Computed values

orthorhombic CaSiN2 in Pna21, no. 33, Ge_{N} defect (site 2 of 2), 1/16 substitution
functional: r²SCAN
substitution energy: 5.59 eV